Simulation summary

compound	space group	case	theory	remark	result
4H-SiC	-	Se_C defect, 4H polytype, charge +1, spin 1/2, on the hexagonal site of C, about Cs symmetry, nucleus: Si with 3 C at 1.84 Å and 1 Se at 2.35 Å, with the most spin	DD-PBE0 on HSE06 geometries	-	∫(ρ↑ − ρ↓) dV over the atom's Voronoi cell 0.238 electrons
o-HfO2	Pca21, no. 29	Ti_Hf–Zr_Hf, charge +1, spin 1/2, about C1 symmetry, nucleus: Hf with 7 O at 2.02 to 2.22 Å, 3.16 Å from the atom with the most spin	HSE06	a lower, rearranged state exists; the electron may be partly the host's own	∫(ρ↑ − ρ↓) dV over the atom's Voronoi cell -0.005 electrons; d-projected spin magnetization within the atom's PAW sphere -0.004 electrons